DFT results

Task: estimate the r2SCAN result for a (110) slab of Mg5 Zn1 [P4/mmm] (t_film = 6.7 Å).
Answer: mean NN distance 2.928 Å, vertical distance between the film's topmost and bottommost nuclei 4.603 Å and smallest interatomic separation 2.758 Å

Q: What does r2SCAN give for a (001) slab of Ag2 Ca4 Sr1 [P21/m] (t_film = 8.2 Å)?
A: The mean NN distance is 3.093 Å, the vertical distance between the film's topmost and bottommost nuclei is 7.426 Å and the smallest interatomic separation is 2.984 Å.

Task: estimate the r2SCAN result for a 2D form of In8 S2 Se1 Te5.
Answer: mean NN distance 2.684 Å, thickness d from the bottommost to the topmost atom 5.710 Å, unit-cell parameter a 8.376 Å, lattice constant b 14.46 Å, Se–neighbour distance averaged over the 3 closest atoms 2.659 Å and Te–neighbour distance averaged over the 3 closest atoms 2.836 Å

Q: What does r2SCAN give for the (001) surface of La2Pd2Au3 [C2/m] (13.4 Å film)?
A: The mean NN distance is 2.860 Å, the vertical distance between the film's topmost and bottommost nuclei is 12.51 Å and the smallest interatomic separation is 2.763 Å.

Task: estimate the r2SCAN result for a (100) slab of Hg1 Se1 Te1 Zn1 [Pmn21] (t_film = 8.5 Å).
Answer: mean NN distance 2.534 Å, vertical distance between the film's topmost and bottommost nuclei 7.309 Å and smallest interatomic separation 2.394 Å

Task: estimate the r2SCAN result for a (10-11) slab of Ba1 Si2 [P6/mmm] (t_film = 11.6 Å).
Answer: mean NN distance 2.703 Å, vertical distance between the film's topmost and bottommost nuclei 9.641 Å and smallest interatomic separation 2.360 Å

Q: What does r2SCAN give for a (11-20) slab of Al1 Cu1 Mo2 Ru4 [R-3m] (t_film = 8.5 Å)?
A: The mean NN distance is 2.522 Å, the vertical distance between the film's topmost and bottommost nuclei is 6.811 Å and the smallest interatomic separation is 2.478 Å.

Task: estimate the r2SCAN result for the (11-20) surface of Ti2PdN [P63/mmc] (5.9 Å film).
Answer: mean NN distance 2.151 Å, vertical distance between the film's topmost and bottommost nuclei 4.380 Å and smallest interatomic separation 1.914 Å

Task: estimate the PBEsol result for a (110) slab of Co1 Rh2 Se6 [C2/m] (t_film = 14.3 Å).
Answer: mean NN distance 2.364 Å, vertical distance between the film's topmost and bottommost nuclei 13.68 Å and smallest interatomic separation 2.265 Å

Q: What does HSE06 give for a (100) slab of Hf1 S4 Sr2 [Pbam] (t_film = 10.9 Å)?
A: The mean NN distance is 2.633 Å, the vertical distance between the film's topmost and bottommost nuclei is 10.45 Å and the smallest interatomic separation is 2.393 Å.

Q: What does PBEsol give for a (0001) slab of Co2 Nb1 Ni1 [R-3m] (t_film = 12.3 Å)?
A: The mean NN distance is 2.478 Å, the vertical distance between the film's topmost and bottommost nuclei is 10.31 Å and the smallest interatomic separation is 2.419 Å.

Task: estimate the r2SCAN result for the (010) surface of AuZn5 [P21/m] (8.0 Å film).
Answer: mean NN distance 2.551 Å, vertical distance between the film's topmost and bottommost nuclei 6.487 Å and smallest interatomic separation 2.523 Å

Q: What does r2SCAN give for a (100) slab of Ir1 Mg1 Pt1 Ti1 [I-4m2] (t_film = 10.3 Å)?
A: The mean NN distance is 2.642 Å, the vertical distance between the film's topmost and bottommost nuclei is 9.219 Å and the smallest interatomic separation is 2.535 Å.

Task: estimate the r2SCAN result for a (11-20) slab of F6 Mg1 Pb1 [R-3] (t_film = 13.3 Å).
Answer: mean NN distance 1.991 Å, vertical distance between the film's topmost and bottommost nuclei 12.71 Å and smallest interatomic separation 1.915 Å

Task: estimate the PBEsol result for a (010) slab of Ga2 P1 Sb1 [C2/m] (t_film = 5.5 Å).
Answer: mean NN distance 2.540 Å, vertical distance between the film's topmost and bottommost nuclei 3.833 Å and smallest interatomic separation 2.403 Å

Task: estimate the r2SCAN result for a (100) slab of B1 C1 Pd1 Y1 [P4/nmm] (t_film = 7.4 Å).
Answer: mean NN distance 1.881 Å, vertical distance between the film's topmost and bottommost nuclei 5.745 Å and smallest interatomic separation 1.428 Å

Q: What does HSE06 give for the (001) surface of In2HfO5 [Cmcm] (10.7 Å film)?
A: The mean NN distance is 2.026 Å, the vertical distance between the film's topmost and bottommost nuclei is 8.632 Å and the smallest interatomic separation is 1.924 Å.

Q: What does r2SCAN give for a (10-10) slab of Al3 Ca2 Cu1 [P63/mmc] (t_film = 14.5 Å)?
A: The mean NN distance is 2.847 Å, the vertical distance between the film's topmost and bottommost nuclei is 13.29 Å and the smallest interatomic separation is 2.646 Å.

Q: What does r2SCAN give for the (001) surface of CoCu8 [I4/mmm] (7.1 Å film)?
A: The mean NN distance is 2.495 Å, the vertical distance between the film's topmost and bottommost nuclei is 5.348 Å and the smallest interatomic separation is 2.485 Å.

Q: What does r2SCAN give for a (311) slab of purple plague (AuAl2) [Fm-3m] (t_film = 16.3 Å)?
A: The mean NN distance is 2.577 Å, the vertical distance between the film's topmost and bottommost nuclei is 15.15 Å and the smallest interatomic separation is 2.537 Å.

Q: What does r2SCAN give for a (001) slab of Ba1 Rh4 Sn6 [I-42m] (t_film = 9.6 Å)?
A: The mean NN distance is 2.685 Å, the vertical distance between the film's topmost and bottommost nuclei is 8.901 Å and the smallest interatomic separation is 2.559 Å.

Task: estimate the HSE06+D3 result for a 2D form of Br6 Mg2 Ni1 [C2/m] (layer count 2).
Answer: mean NN distance 2.610 Å, thickness d from the bottommost to the topmost atom 9.487 Å and average spacing between neighboring layers 6.454 Å

Task: estimate the r2SCAN result for a (0001) slab of Pt1 Ru6 [R-3m] (t_film = 15.4 Å).
Answer: mean NN distance 2.630 Å, vertical distance between the film's topmost and bottommost nuclei 13.10 Å and smallest interatomic separation 2.613 Å

Task: estimate the HSE06 result for a (11-20) slab of Ag1 Br1 O2 Sr2 [R-3m] (t_film = 6.0 Å).
Answer: mean NN distance 2.298 Å, vertical distance between the film's topmost and bottommost nuclei 4.495 Å and smallest interatomic separation 2.025 Å

Task: estimate the r2SCAN result for a (010) slab of Au1 Ca2 Pt1 [Amm2] (t_film = 7.8 Å).
Answer: mean NN distance 2.823 Å, vertical distance between the film's topmost and bottommost nuclei 5.881 Å and smallest interatomic separation 2.757 Å

Q: What does r2SCAN give for a (11-20) slab of Co1 Pt3 [R-3m] (t_film = 4.1 Å)?
A: The mean NN distance is 2.544 Å, the vertical distance between the film's topmost and bottommost nuclei is 2.607 Å and the smallest interatomic separation is 2.312 Å.

Task: estimate the r2SCAN result for the (110) surface of Ag2HgGeSe2Te2 [Fmm2] (9.2 Å film).
Answer: mean NN distance 2.526 Å, vertical distance between the film's topmost and bottommost nuclei 9.858 Å and smallest interatomic separation 2.339 Å

Task: estimate the r2SCAN result for the (110) surface of MgHfZrPd [P4mm] (13.8 Å film).
Answer: mean NN distance 2.820 Å, vertical distance between the film's topmost and bottommost nuclei 11.70 Å and smallest interatomic separation 2.695 Å

Q: What does PBEsol give for a film, in (100) orientation, of Al2 Ga2 Mn3 (~8 Å thick, indexed on the ordered crystal's axes, outermost Al replaced by Tl)?
A: The mean NN distance is 2.545 Å, the thickness d from the bottommost to the topmost atom is 7.919 Å and the substituent–host nearest-neighbor distance in the film is 2.786 Å.

Task: estimate the r2SCAN result for a (101) slab of Mo1 V1 [P4/nmm] (t_film = 10.9 Å).
Answer: mean NN distance 2.566 Å, vertical distance between the film's topmost and bottommost nuclei 9.664 Å and smallest interatomic separation 2.452 Å

Q: What does HSE06 give for a (010) slab of Al2 As5 Ga1 In2 [Imm2] (t_film = 4.1 Å)?
A: The mean NN distance is 2.444 Å, the vertical distance between the film's topmost and bottommost nuclei is 3.321 Å and the smallest interatomic separation is 2.392 Å.

Task: estimate the HSE06 result for a (010) slab of As2 Ga2 In1 Sb1 [Cm] (t_film = 4.2 Å).
Answer: mean NN distance 2.481 Å, vertical distance between the film's topmost and bottommost nuclei 3.064 Å and smallest interatomic separation 2.402 Å